When a (110) film of Ga2PAs (about 10 Å thick, with Sb for the outermost As) is calculated with HISS, the E_vac − E_VBM is 5.21 eV.
We ran PBEsol on a (100) film of Nb2Se (about 14 Å thick, with Sb for the outermost Nb) and found that its mean nearest-neighbor separation is 2.616 angstrom, its thickness excluding van der Waals radii is 12.11 angstrom and its distance from a substituted site to the nearest host atom in the film is 2.781 angstrom.
We ran MS-PBEl on a sheet of TaMoTe4 in Pmn21 (1 layer) and found that its near-Fermi-level density of states (DOS, window half-width ≈ 0.2 eV) is 0.310 states/eV per atom.
When Ti(V) in F6MnRb2V in Fm-3m, cubic (1 in 4) is calculated with PBEsol, the substitution energy is -0.78 eV.
We ran MS-B86bl on the InSe4Y5(001) surface in I4/m, tetragonal (8.7 Å film) (remark: doubtful: it includes the strain energy of another functional's geometry) and found that its specific surface energy is 0.51 J m⁻².
We ran r2SCAN on AgAu2Mn in I-4m2, tetragonal and found that its lattice parameter along the a axis is 4.027 angstrom and its c-axis lattice parameter is 8.335 angstrom.
We ran r²SCAN+rVV10 on the Ca3CrN3(001) surface in Cmcm, orthorhombic (10.0 Å film) and found that its EA is 2.83 eV.
We ran r²SCAN+D3(BJ)-ATM on a neutral Sr vacancy in Sr2ZrSnO6 in C2/m (30-atom cell, from the pure elements) (remark: doubtful: it includes the strain energy of another functional's geometry) and found that its defect formation energy is 10.13 eV.
When Ce(Al) in aluminum(III) oxide in Pbcn, orthorhombic (1 in 16) is calculated with PBEsol, the lattice parameter along the a axis is 7.146 angstrom, the b-axis lattice constant is 4.894 angstrom, the c-axis lattice parameter is 5.039 angstrom, the doped-site bond distance d_avg, averaged over the 6 nearest neighbours is 2.286 angstrom and the ΔV/V (per-atom volumes) is 5.233 %.
We ran HSE06 on Cr(In) in wurtzite indium monoarsenide (1 in 18) and found that its total spin magnetic moment of the cell is 3 μB and its maximum spin magnetic moment on a single atom is 3.401 μB.
When Br(S) (3-fold site) in Chevrel-phase Mo6S8Sr (1 in 16) is calculated with r2SCAN, the near-Fermi-level density of states (DOS, window half-width ≈ 0.4 eV) is 0.446 states/eV per atom.
When the Ir2MnNi6(001) surface in P-1, triclinic (10.8 Å film) is calculated with HSE06 (remark: not the ground state), the theoretical energy gap is 0.00 eV.